Computed values

## Bi4 Se7 Si1 (space group P-3m1), point defect S<sub>Si</sub>
the study of a defect (r²SCAN+rVV10, against HSE06's band edges) results
formation energy of the defect with the Fermi level at mid-gap, under growth conditions that favour it: -0.43 eV